First-principles data

Task: estimate the PBEsol on rescaled r2SCAN geometries result for a free-standing 0.2 nm thick (11-20) film of Ni2Al3 [P-3m1] (1 atomic layer) (remark: not checked against measurements).
Answer: energy ΔE above the bulk crystalline phase (T = 0 K) 1.517 eV/atom and excess energy per unit nominal surface area at 0 K 1.80 J/m^2

Q: What does PBEsol on rescaled r2SCAN geometries give for a free-standing [001] NW (diameter 0.84 nm) of orthorhombic ZrSi2 (zirconium silicide) [Cmcm] (12-atom Zr4Si8 repeat unit) (remark: not checked against measurements)?
A: The energy ΔE above the bulk crystalline phase (T = 0 K) is 1.072 eV/atom and the excess energy per unit nominal surface area at 0 K is 2.18 J/m^2.

Q: What does PBEsol on rescaled r2SCAN geometries give for a free-standing [110] NW (diameter 1.14 nm) of tetragonal Ti-Al compound TiAl [P4/mmm] (indices of the four-atom cell, 18 atoms per repeat, Al9Ti9) (remark: not checked against measurements)?
A: The energy ΔE above the bulk crystalline phase (T = 0 K) is 0.752 eV/atom and the excess energy per unit nominal surface area at 0 K is 2.17 J/m^2.

Task: estimate the RPBE on rescaled r2SCAN geometries result for a freestanding 0.88-nm-thick (100)-oriented thin film of cubic TaN (tantalum nitride) [Fm-3m] (4-layer slab) (remark: not checked against measurements).
Answer: energy ΔE above the bulk crystalline phase (T = 0 K) 0.096 eV/atom and excess energy per unit nominal surface area at 0 K 0.62 J/m^2

Q: What does RPBE on rescaled r2SCAN geometries give for a free-standing 0.76 nm diameter [2-1-10] nanowire of Pt2Al3 [P-3m1] (12 atoms per repeat, as Al7Pt5) (remark: not checked against measurements)?
A: The excess energy with respect to bulk at 0 K with metallic platinum as the reference for surplus atoms is 0.845 eV/atom and the nominal-area surface energy γ (0 K, excess atoms at the chemical potential of bulk Pt metal) is 1.57 J/m^2.

Task: estimate the PBEsol on rescaled r2SCAN geometries result for a free-standing [0001] NW (diameter 0.87 nm) of hexagonal TaSi2 (tantalum silicide) [P6222] (27-atom Ta9Si18 repeat unit) (remark: not checked against measurements; partly reconstructed from the ideal cut).
Answer: energy ΔE above the bulk crystalline phase (T = 0 K) 1.029 eV/atom and excess energy per unit nominal surface area at 0 K 2.50 J/m^2

Task: estimate the PBEsol on rescaled r2SCAN geometries result for a free-standing [110] NW (diameter 1.46 nm) of cubic Pt-Al compound PtAl2 [Fm-3m] (41-atom Al27Pt14 repeat unit) (remark: not checked against measurements).
Answer: excess energy with respect to bulk at 0 K with metallic platinum as the reference for surplus atoms 0.431 eV/atom and nominal-area surface energy γ (0 K, excess atoms at the chemical potential of bulk Pt metal) 1.48 J/m^2

Task: estimate the RPBE on rescaled r2SCAN geometries result for a free-standing [111] NW (diameter 0.63 nm) of cubic Nb-Al compound Nb3Al [Pm-3n] (16-atom Al4Nb12 repeat unit) (remark: not checked against measurements; partly reconstructed from the ideal cut).
Answer: energy ΔE above the bulk crystalline phase (T = 0 K) 1.478 eV/atom and excess energy per unit nominal surface area at 0 K 2.09 J/m^2